DFT results

| crystal | space group | case | method | remark | result |
|---|---|---|---|---|---|
| Mg2PN3 | Cmc21 | - | evGW0 from r²SCAN | - | minimum direct band gap (evGW0) 6.80 eV |
| La5Ge3N | P63/mcm | - | DFT (r2SCAN) | - | ρ 6.41 g/cc; ΔE vs. competing phases 28 meV atom⁻¹; cohesive energy (E_coh) 5.08 eV atom⁻¹; N(EF) 0.12 per eV per atom |
| Ga5Sb4P | I-4 | temperature: 300 | DFT (r2SCAN) | - | highest principal lattice thermal conductivity (LTC) at 300 K from an r2SCAN phonon BTE calculation 18.60 W m-1 K-1; isotopically pure average lattice thermal conductivity at 300 K (r2SCAN, BTE) 18.82 W m-1 K-1; relative weight of four-phonon processes in the scattering of heat-conducting phonons at 300 K (r2SCAN Boltzmann transport) 9.6 %; κ-weighted median phonon MFP (r2SCAN, BTE, 300 K) 389.8 nm; lattice thermal conductivity along the a axis at 300 K from the Boltzmann transport equation with r2SCAN 18.60 W m-1 K-1; κ_lat,b (300 K, BTE, r2SCAN) 18.60 W m-1 K-1 |
| Ba3Lu2YInO9 | R3 | temperature: 300 | Boltzmann equation in the hybrid HSE06 | - | mean phonon thermal conductivity at 300 K from Boltzmann transport with the HSE06 hybrid functional 1.77 W m-1 K-1; smallest principal value of the HSE06 BTE lattice thermal conductivity tensor at 300 K 1.71 W m-1 K-1; ratio of κL along the most conductive direction to that along the least conductive at 300 K (Boltzmann transport, HSE06) 1.11; HSE06 average phonon linewidth-to-frequency ratio at 300 K 4.4 %; fraction of the lattice thermal conductivity due to wave-like tunneling at 300 K with the HSE06 hybrid functional 25 % |
| NaInSb2 | P-421m | temperature: 300 | r²SCAN+rVV10 | - | lattice contribution to the c-axis thermal conductivity at 300 K from Boltzmann transport theory at the r2SCAN level 0.56 W m-1 K-1 |
| Zn8Si18O41(BO3)2 | P1 | - | DFT (r2SCAN) | - | static dielectric constant κ 4.7 |
| ScAuSi | F-43m | - | DFT (r2SCAN) | - | modulus of elasticity in shear 44 GPa; Young modulus 116 GPa |
| LuScH2O2 | P-4m2 | - | DFT (r2SCAN) | - | ρ 6.66 g/cc; ΔE vs. competing phases 34 meV atom⁻¹; cohesive energy (E_coh) 5.54 eV atom⁻¹ |
| LiTaOsSn | F-43m | - | r²SCAN+rVV10 | - | volume 15.6 Å^3/atom |
| Hf5ZrN4 | C2/m | - | DFT (r2SCAN) | - | volume 14.0 Å^3/atom |
| LiTaO2 | P63/mmc | temperature: 300 | Boltzmann equation in PET-MAD, on a structure that the potential relaxed and DFT didn't | - | relative weight of the Wigner coherence term in κ_lat at 300 K (BTE with an ML interatomic potential) 0.49 %; 4ph share of the total scattering rate of heat-carrying phonons at 300 K (phonon BTE with an ML potential) 10.5 %; κ-weighted median phonon MFP (MLIP, BTE, 300 K) 34.2 nm; κ_lat (a axis, 300 K, MLIP-BTE) 30.04 W m-1 K-1; MLIP-based phonon thermal conductivity in the b direction at 300 K from Boltzmann transport theory 30.04 W m-1 K-1; c-axis lattice thermal conductivity at 300 K from the Boltzmann transport equation with a machine-learned potential 7.45 W m-1 K-1 |
| ZrMnFe4 | F-43m | - | DFT (r2SCAN) | - | modulus of elasticity in shear 60 GPa; Young modulus 156 GPa |
| Sr2Eu(PO4)2 | R-3m | - | r²SCAN+rVV10, with HSE06's ε∞ | - | highest Γ-point phonon frequency including LO–TO splitting 1151 cm^-1; total hyperbolic bandwidth 217 cm^-1 |
| Ca2Ti3O8 | C2/m | - | hybrid DFT (HSE06) | - | calculated Eg^dir 4.69 eV; ρ 3.67 g/cc; ΔE vs. competing phases -5 meV atom⁻¹ |
| zinc metasilicate | R3c | - | DFT (r2SCAN) | - | magnetic moment per atom 0.00 μB per atom |
| Fe4B6O13 | Cm | - | r²SCAN+U | - | volume 11.5 Å^3/atom |
| V2SiSe4 | Pnma | temperature: 300 | DFT (r2SCAN) | without scattering by spins | highest principal lattice thermal conductivity (LTC) at 300 K from an r2SCAN phonon BTE calculation 9.78 W m-1 K-1; isotopically pure average lattice thermal conductivity at 300 K (r2SCAN, BTE) 7.91 W m-1 K-1; lattice thermal conductivity along the a axis at 300 K from the Boltzmann transport equation with r2SCAN 5.88 W m-1 K-1; κ_lat,b (300 K, BTE, r2SCAN) 7.13 W m-1 K-1; lattice contribution to the c-axis thermal conductivity at 300 K from Boltzmann transport theory at the r2SCAN level 9.78 W m-1 K-1 |
| KTlSc3Te6 | C2 | - | DFT-PBEsol | - | bulk modulus K 28 GPa |
| iron dicarbide | P-6m2 | - | DFT (r2SCAN) | - | modulus of elasticity in shear 200 GPa; Young modulus 499 GPa |
| CdAlGe3Si3AsS (11-20) surface | R3m | - | DFT (r2SCAN) | - | surface energy 1.03 J m-2 |
| Hf2V2O9 | Cmce | temperature: 300 | hybrid DFT (HSE06) | - | highest principal lattice thermal conductivity at 300 K from the Peierls–Boltzmann equation with the HSE06 hybrid functional 4.26 W m-1 K-1; HSE06-BTE average κ_lat at 300 K with no isotope scattering 3.77 W m-1 K-1; relative weight of the four-phonon channel in the scattering of phonons that carry heat, from HSE06-based Boltzmann transport at 300 K 10.4 %; mean free path above which phonons carry half of the heat at 300 K (Boltzmann transport, HSE06) 23.7 nm; aa component of the lattice thermal conductivity tensor at 300 K (phonon Boltzmann equation, DFT-HSE06) 4.26 W m-1 K-1; b-axis lattice thermal conductivity at 300 K (HSE06, phonon BTE) 3.66 W m-1 K-1 |
| C16H20B2N2 | P21/c | - | r²SCAN+D4 | - | modulus of elasticity in shear 6 GPa; Young modulus 15 GPa |
| lithium aluminum disulfide | I-42d | temperature: 300 | hybrid DFT (HSE06) | - | highest principal lattice thermal conductivity at 300 K from the Peierls–Boltzmann equation with the HSE06 hybrid functional 25.24 W m-1 K-1; HSE06-BTE average κ_lat at 300 K with no isotope scattering 21.02 W m-1 K-1; relative weight of the four-phonon channel in the scattering of phonons that carry heat, from HSE06-based Boltzmann transport at 300 K 11.7 %; mean free path above which phonons carry half of the heat at 300 K (Boltzmann transport, HSE06) 126.2 nm; aa component of the lattice thermal conductivity tensor at 300 K (phonon Boltzmann equation, DFT-HSE06) 18.43 W m-1 K-1; b-axis lattice thermal conductivity at 300 K (HSE06, phonon BTE) 18.43 W m-1 K-1 |
| LaNiBi | F-43m | temperature: 300 | hybrid DFT (HSE06) | - | highest principal lattice thermal conductivity at 300 K from the Peierls–Boltzmann equation with the HSE06 hybrid functional 4.56 W m-1 K-1; HSE06-BTE average κ_lat at 300 K with no isotope scattering 4.58 W m-1 K-1; 4ph share of heat-carrying phonon scattering at T = 300 K in HSE06 17 %; mean free path above which phonons carry half of the heat at 300 K (Boltzmann transport, HSE06) 16.0 nm; aa component of the lattice thermal conductivity tensor at 300 K (phonon Boltzmann equation, DFT-HSE06) 4.56 W m-1 K-1; b-axis lattice thermal conductivity at 300 K (HSE06, phonon BTE) 4.56 W m-1 K-1 |
| LiGaTi2O6 | Cm | - | DFT (r2SCAN) | - | calculated band-gap energy 3.19 eV |
| CsKHg2Cd4Te7 | Cmm2 | - | hybrid DFT (HSE06) | - | E_f -0.64 eV atom⁻¹ |
| Sc5Ta2B13 | Cmcm | - | DFT (r2SCAN) | - | magnetic moment per atom 0.00 μB per atom |
| GdCuO2 | P63/mmc | - | DFT (r2SCAN) | - | highest magnetic moment on any atom 6.86 μ_B; magnetisation μ0M 0.00 T; E(lowest non-FM order) − E(FM) -4 meV per magnetic atom |
| AlB2-type TiB2 | P6/mmm | - | DFT (r2SCAN) | - | net transport spin polarization along the majority-spin direction 0.00 %; minimum plasma energy ħω_p over all directions 3.62 eV; plasma frequency maximized over polarization directions 3.87 eV; product of bulk resistivity and electron mean free path 22.7 10⁻¹⁶ Ω m²; product of bulk resistivity and mean free path along the most favourable axis 21.2 10⁻¹⁶ Ω m²; highest ρλ among the transport axes 26.4 10⁻¹⁶ Ω m² |
| CdSb2 | Pna21 | - | strained cells' stresses (r²SCAN+rVV10) | - | longitudinal elastic constant cl (input to AMSET) 62 GPa |
| HfTaWB2 | Amm2 | - | DFT (r2SCAN) | - | modulus of elasticity in shear 170 GPa; Young modulus 418 GPa |
| K6NaMg7H8F13 | Pmm2 | carriers: holes | hybrid DFT (HSE06) | or more | largest principal hole effective mass (HSE06) 50 m₀ |